Calculated properties

| Crystal | Symmetry | Case | Theory | Remark | Result |
|---|---|---|---|---|---|
| Cu | Fm-3m | Ni-H pair (Ni on Cu's site and interstitial H), 108-site supercell, 3.14 Å apart, sharing 3 host neighbours, H beside 6 Cu | RPBE on rescaled r2SCAN geometries | not checked against measurements | binding energy (positive if they attract) -0.022 eV |
| Si-rich a-SiN:H with 13 at.% H (Si52N56H16 model) | - | reaction Si-H + H2 → Si-H + H2 of one molecule with one Si-H bond, at one 1.48 Å bond picked as typical, with the attacked Si bonded to 1 H and 3 N, and the leaving H to 1 Si, at the transition state | r2SCAN+rVV10 | the glass is a bond-switching model; other bonds change too | Bader charge of the attacked Si 3.05 e; Bader charge of the leaving H -0.41 e; Bader charge of the molecule's attacking H -0.46 e; Bader charge of the transferred H 0.09 e |
| N absorbed interstitially below the stepped Ir(211) surface | - | most favorable subsurface site in the top 2.15 Å for the most weakly adsorbed atom at a coverage of 9.6 N atoms per nm² (7 per supercell), the rest left on the surface | rev-vdW-DF2 | - | largest displacement of a host atom (in the cell, from all its N atoms together) 1.38 Å; strain energy of the host lattice (in the cell, from all its N atoms together) 4.29 eV |
| pristine Al(111) | - | ordered monolayer of the alkyne C12H5F17 (R-C≡CH → RCC* + ½ H2, R = 1H,1H,2H,2H-perfluorodecyl) | r2SCAN+rVV10 on rev-vdW-DF2 geometries | this kind of calculation missed its lab check | packing density with the lowest energy per molecule (out of 2.42, 2.9 and 3.63) 2.42 molecules/nm² |
| β-Si3N4(0001) functionalized with 6.0 NH2 and 6.0 NH per square nanometer | - | reaction N-H* + Ge(NMe2)4 → N-Ge(NMe2)3* + HNMe2 (first ligand exchange), cell area 1.50 nm² | r2SCAN+rVV10 | so low a frequency is only rough | lower bound on the transition state's imaginary frequency 56 cm-1 |
| cubic tungsten | Im-3m | adsorbed H* on the (110) facet, bulk-terminated stepped (5 4 -1) surface, step edge along [1-11], terrace width 11.6 Å, one H per 8.2 Å of step length, step site coordinated to 2 W on the terrace and 1 W at the step edge | PBEsol | - | height above the unrelaxed step edge 1.06 Å; offset from the unrelaxed step edge towards the lower terrace -1.80 Å; shortest H-W distance 1.91 Å |
| aqueous-phase scission of the tin–oxygen bond in Sn(OH)-OSnOH (a molecular model for SnO) by the OH⁻ ion | - | 3 additional explicit water molecules, 1 M etchant, hydrolysis | ωB97M-V/SMD//B3LYP-D4 | this method missed its lab check; no saddle was found, so a constrained structure stands in for it; includes the metal's uptake of water; the metal may hold too few waters; forms with a further bridge, which can be much lower, were left out | electronic energy of the transition state relative to the separated reactants (Sn-O breaks) -142.3 kJ/mol |
| C substituting for O near the a-SiO2/a-InGaZnO4 interface | - | 4.0 angstroms inside the InGaZnO4 (amorphous) from interface 1 | TASK | one site in one model; shallow levels aren't counted; includes a wider rearrangement of the stack | stable charge with the Fermi level at the VBM of amorphous InGaZnO4 6 e; stable charge with the Fermi level at the CBM of amorphous InGaZnO4 4 e |